First-principles data

compound; symmetry; theory; ⟨q_Bader⟩(La) [e]; ⟨q_Bader⟩(V) [e]; ⟨q_Bader⟩(S) [e]
VLaS3; Pnma, orthorhombic; r2SCAN; 1.91; 1.51; -1.14